Simulation summary

Within r²SCAN with spin–orbit coupling, mobile electrons in Ag2CdGeTe2Se2 (C2) (remark: The undoped crystal's own electrons and holes change the coefficient by 10 μV/K or more up to 10¹⁸ per cm³ at 600 K and up to 10¹⁹ at 900 K, and the second set's often at heavier doping and lower temperature too. Those values hang on the gap, and on giving electrons and holes the same relaxation time. r2SCAN usually makes a gap too narrow. HSE06 gives these bands a gap of 0.67 eV) is found to have a 900 K Seebeck coefficient when doped to 1e+18 carriers per cubic centimeter of -134 uV/K, a 900 K Seebeck coefficient when doped to 1e+19 carriers per cubic centimeter of -172 uV/K and a 900 K Seebeck coefficient when doped to 1e+20 carriers per cubic centimeter of -134 uV/K.

Within r²SCAN with spin–orbit coupling, mobile electrons in cadmium sulfide (R3m) is found to have a 900 K Seebeck coefficient when doped to 1e+18 carriers per cubic centimeter of -409 uV/K, a 900 K Seebeck coefficient when doped to 1e+19 carriers per cubic centimeter of -220 uV/K and a 900 K Seebeck coefficient when doped to 1e+20 carriers per cubic centimeter of -79 uV/K.

Mobile electrons in CaZrGeO5 (P-1) was studied in HSE06 with spin–orbit coupling, where its 900 K Seebeck coefficient when doped to 1e+18 carriers per cubic centimeter equals -561 uV/K, its 900 K Seebeck coefficient when doped to 1e+19 carriers per cubic centimeter equals -364 uV/K, its 900 K Seebeck coefficient when doped to 1e+20 carriers per cubic centimeter equals -179 uV/K and its 900 K Seebeck coefficient when doped to 1e+21 carriers per cubic centimeter equals -58 uV/K.

Within HSE06 with spin–orbit coupling, holes in the valence band of YSiTe3 (P-31m) is found to have a 900 K Seebeck coefficient when doped to 1e+18 carriers per cubic centimeter of 649 uV/K, a 900 K Seebeck coefficient when doped to 1e+19 carriers per cubic centimeter of 462 uV/K, a 900 K Seebeck coefficient when doped to 1e+20 carriers per cubic centimeter of 269 uV/K and a 900 K Seebeck coefficient when doped to 1e+21 carriers per cubic centimeter of 104 uV/K.

Within r²SCAN with spin–orbit coupling, mobile electrons in palladium phosphide sulfide (Pbcn) (remark: The undoped crystal's own electrons and holes change the coefficient by 10 μV/K or more up to 10¹⁸ per cm³ at 900 K, and the second set's often at heavier doping and lower temperature too. Those values hang on the gap, and on giving electrons and holes the same relaxation time. r2SCAN usually makes a gap too narrow. HSE06 gives these bands a gap of 1.80 eV) is found to have a 900 K Seebeck coefficient when doped to 1e+18 carriers per cubic centimeter of -456 uV/K, a 900 K Seebeck coefficient when doped to 1e+19 carriers per cubic centimeter of -516 uV/K, a 900 K Seebeck coefficient when doped to 1e+20 carriers per cubic centimeter of -328 uV/K and a 900 K Seebeck coefficient when doped to 1e+21 carriers per cubic centimeter of -144 uV/K.

Mobile electrons in Al2Ge2O7 (C2/c) was studied in HSE06 with spin–orbit coupling, where its 900 K Seebeck coefficient when doped to 1e+18 carriers per cubic centimeter equals -519 uV/K, its 900 K Seebeck coefficient when doped to 1e+19 carriers per cubic centimeter equals -323 uV/K and its 900 K Seebeck coefficient when doped to 1e+20 carriers per cubic centimeter equals -144 uV/K.

Within HSE06 with spin–orbit coupling, holes in ZnBeSe2 (Pna21) is found to have a 900 K Seebeck coefficient when doped to 1e+18 carriers per cubic centimeter of 642 uV/K, a 900 K Seebeck coefficient when doped to 1e+19 carriers per cubic centimeter of 444 uV/K, a 900 K Seebeck coefficient when doped to 1e+20 carriers per cubic centimeter of 255 uV/K and a 900 K Seebeck coefficient when doped to 1e+21 carriers per cubic centimeter of 103 uV/K.

Within HSE06 with spin–orbit coupling, electrons in stannite Cu2ZnGeSe4 (I-42m) is found to have a 900 K Seebeck coefficient when doped to 1e+18 carriers per cubic centimeter of -415 uV/K, a 900 K Seebeck coefficient when doped to 1e+19 carriers per cubic centimeter of -270 uV/K and a 900 K Seebeck coefficient when doped to 1e+20 carriers per cubic centimeter of -151 uV/K.

Within r²SCAN with spin–orbit coupling, holes in Y3SbO7 (Cmcm) is found to have a 900 K Seebeck coefficient when doped to 1e+18 carriers per cubic centimeter of 727 uV/K, a 900 K Seebeck coefficient when doped to 1e+19 carriers per cubic centimeter of 529 uV/K, a 900 K Seebeck coefficient when doped to 1e+20 carriers per cubic centimeter of 332 uV/K and a 900 K Seebeck coefficient when doped to 1e+21 carriers per cubic centimeter of 151 uV/K.

Electrons in Na2ZnS2 (Ibam) was studied in r²SCAN with spin–orbit coupling, where its 900 K Seebeck coefficient when doped to 1e+18 carriers per cubic centimeter equals -472 uV/K, its 900 K Seebeck coefficient when doped to 1e+19 carriers per cubic centimeter equals -278 uV/K and its 900 K Seebeck coefficient when doped to 1e+20 carriers per cubic centimeter equals -112 uV/K.

Holes in Y4TiO4Se4 (C2/m) was studied in HSE06 with spin–orbit coupling, where its 900 K Seebeck coefficient when doped to 1e+18 carriers per cubic centimeter equals 649 uV/K, its 900 K Seebeck coefficient when doped to 1e+19 carriers per cubic centimeter equals 530 uV/K, its 900 K Seebeck coefficient when doped to 1e+20 carriers per cubic centimeter equals 336 uV/K and its 900 K Seebeck coefficient when doped to 1e+21 carriers per cubic centimeter equals 160 uV/K.

Holes in the valence band of Ca6PtO8 (Fm-3m) was studied in HSE06 with spin–orbit coupling, where its 900 K Seebeck coefficient when doped to 1e+18 carriers per cubic centimeter equals 788 uV/K, its 900 K Seebeck coefficient when doped to 1e+19 carriers per cubic centimeter equals 590 uV/K, its 900 K Seebeck coefficient when doped to 1e+20 carriers per cubic centimeter equals 391 uV/K and its 900 K Seebeck coefficient when doped to 1e+21 carriers per cubic centimeter equals 188 uV/K.